Calculated properties

monoclinic BaGe$_{2}$F$_{6}$ in C2/c, (11-1) facet, terminated by F over F (out of GeF), Ge (out of GeF) and F by r²SCAN => mean tensile surface stress (τ$_{11}$ + τ$_{22}$)/2 0.3 N/m
tetragonal HoTi$_{2}$Ga$_{4}$ in I4/mmm, (100) facet, terminated by 2 Ga over HoTi$_{2}$ by r²SCAN => mean tensile surface stress (τ$_{11}$ + τ$_{22}$)/2 2.5 N/m
Sc6CN2 in C2/m, (100) surface, ending in ScN over Sc by r²SCAN => mean tensile surface stress (τ$_{11}$ + τ$_{22}$)/2 1.6 N/m
monoclinic zirconium molybdate in C2/m, (001) facet, terminated by O over Mo by r2SCAN+rVV10 => mean tensile surface stress (τ$_{11}$ + τ$_{22}$)/2 0.0 N/m
tetragonal Pd$_{5}$AlSi in P4/mmm, (100) facet, terminated by half a plane of Pd$_{2}$Al over Pd$_{3}$Si by r²SCAN => mean tensile surface stress (τ$_{11}$ + τ$_{22}$)/2 1.1 N/m
monoclinic PtGeSeS$_{2}$ in C2/m, (20-1) facet, terminated by Se over Pt by r2SCAN+rVV10 => mean tensile surface stress (τ$_{11}$ + τ$_{22}$)/2 0.0 N/m
Ta5Nb4Fe in P4/mmm, (110) surface, ending in Ta5Nb4Fe over Ta5Nb4Fe by r²SCAN => mean tensile surface stress (τ$_{11}$ + τ$_{22}$)/2 2.9 N/m
tetragonal Rh$_{2}$VSn in I4/mmm, (112) facet, terminated by Rh$_{2}$VSn over Rh$_{2}$VSn by r²SCAN => mean tensile surface stress (τ$_{11}$ + τ$_{22}$)/2 2.8 N/m
hexagonal Fe$_{6}$Ge$_{2}$B in P-62m, (10-10) facet, terminated by Fe over Ge by r²SCAN => mean tensile surface stress (τ$_{11}$ + τ$_{22}$)/2 2.4 N/m
tetragonal La$_{5}$Ag$_{4}$Zn in P4/mmm, (105) facet, terminated by La$_{5}$Ag$_{4}$Zn over La$_{5}$Ag$_{4}$Zn by r²SCAN => mean tensile surface stress (τ$_{11}$ + τ$_{22}$)/2 0.8 N/m
NaMn(CN)3 in R-3, (01-12) surface, ending in Na (out of NaC) over N, C (out of NaC) and N by r²SCAN => mean tensile surface stress (τ$_{11}$ + τ$_{22}$)/2 0.2 N/m
orthorhombic divanadium phosphide in Pnma, (001) facet, terminated by V over P by r²SCAN => mean tensile surface stress (τ$_{11}$ + τ$_{22}$)/2 1.2 N/m
orthorhombic HoNiGe$_{2}$ in Cmcm, (131) facet, terminated by Ni over Ge by r²SCAN => mean tensile surface stress (τ$_{11}$ + τ$_{22}$)/2 1.7 N/m
monoclinic AgCoTe$_{4}$ in C2/m, (100) facet, terminated by Te over Te and AgCo by r2SCAN+rVV10 => mean tensile surface stress (τ$_{11}$ + τ$_{22}$)/2 1.4 N/m
monoclinic Pd$_{2}$RhTe$_{4}$ in C2/m, (20-1) facet, terminated by Te over Pd by r²SCAN => mean tensile surface stress (τ$_{11}$ + τ$_{22}$)/2 1.4 N/m
monoclinic C7H3AgN2O6(010) slab in P2_1/c, monoclinic, top layer O, then ON by r2SCAN+rVV10 => mean tensile surface stress (τ$_{11}$ + τ$_{22}$)/2 0.0 N/m
L12 ScRh$_{3}$, (110) facet, terminated by half a plane of Rh over ScRh by r²SCAN => mean tensile surface stress (τ$_{11}$ + τ$_{22}$)/2 1.9 N/m
tetragonal YbPd$_{2}$Ge$_{2}$ in I4/mmm, (101) facet, terminated by half a plane of Yb over Pd by r²SCAN => mean tensile surface stress (τ$_{11}$ + τ$_{22}$)/2 0.6 N/m
tetragonal FeCo$_{3}$Al$_{2}$ in P4/mmm, (100) facet, terminated by half a plane of FeAl$_{2}$ over 3 Co by r²SCAN => mean tensile surface stress (τ$_{11}$ + τ$_{22}$)/2 2.7 N/m
tetragonal ZnIn$_{2}$SnAs$_{4}$ in I-42m, (001) facet, terminated by half a plane of In over 2 As by r2SCAN+rVV10 => mean tensile surface stress (τ$_{11}$ + τ$_{22}$)/2 0.5 N/m
orthorhombic BaTiOF4 in Pbcm, #57, (010) facet, top layer 3 F, then Ba by r²SCAN => mean tensile surface stress (τ$_{11}$ + τ$_{22}$)/2 0.8 N/m
orthorhombic Cd$_{2}$GeAs$_{4}$ in Pnma, (100) facet, terminated by As over Cd$_{2}$As by r²SCAN => mean tensile surface stress (τ$_{11}$ + τ$_{22}$)/2 0.4 N/m
stannite Cu$_{2}$HgGeS$_{4}$, (001) facet, terminated by half a plane of Cu over 2 S by r²SCAN => mean tensile surface stress (τ$_{11}$ + τ$_{22}$)/2 -0.1 N/m
monoclinic CrSnO$_{4}$ in P2$_{1}$/c, (001) facet, terminated by O over O and CrSn by r²SCAN => mean tensile surface stress (τ$_{11}$ + τ$_{22}$)/2 1.1 N/m
monoclinic sodium disilicate in P2$_{1}$/c, (001) facet, terminated by Na over NaO by r²SCAN => mean tensile surface stress (τ$_{11}$ + τ$_{22}$)/2 0.1 N/m
orthorhombic Hf$_{3}$BN$_{2}$ in Immm, (001) facet, terminated by HfN over HfB by r²SCAN => mean tensile surface stress (τ$_{11}$ + τ$_{22}$)/2 1.1 N/m
cubic nickel disilicide in Fm-3m, (110) facet, terminated by NiSi$_{2}$ over NiSi$_{2}$ by r²SCAN => mean tensile surface stress (τ$_{11}$ + τ$_{22}$)/2 3.9 N/m
Sr5InGe2 in I4/mcm, (001) surface, ending in half a plane of In over 2 Sr by r²SCAN => mean tensile surface stress (τ$_{11}$ + τ$_{22}$)/2 -0.2 N/m
tetragonal Nb$_{4}$VSi$_{3}$ in I4/mcm, (101) facet, terminated by Nb over Si by r²SCAN => mean tensile surface stress (τ$_{11}$ + τ$_{22}$)/2 1.0 N/m
BaLu2O4 in Pnma, (100) surface, ending in half a plane of Ba over O by r²SCAN => mean tensile surface stress (τ$_{11}$ + τ$_{22}$)/2 0.9 N/m
triclinic AuPS$_{4}$ in P-1, (101) facet, terminated by S over 2 S by r2SCAN+rVV10 => mean tensile surface stress (τ$_{11}$ + τ$_{22}$)/2 -0.1 N/m
hexagonal Nb$_{5}$N$_{6}$ in P6$_{3}$/mcm, (10-12) facet, terminated by N over Nb, N and Nb by r²SCAN => mean tensile surface stress (τ$_{11}$ + τ$_{22}$)/2 0.5 N/m